optB86b-vdW predicts that OH2Br2Cl2 (space group Cm) has a formation energy of -0.49 eV/atom.